Computed values

We ran PBE force theorem, Monte Carlo on Co [P63/mmc] (transition: Curie) and found that its force-theorem Curie point is 1297 K. When Co (phase not stated) is measured, the Curie temperature is 1388 K (hcp at low temperature, fcc at high temperature).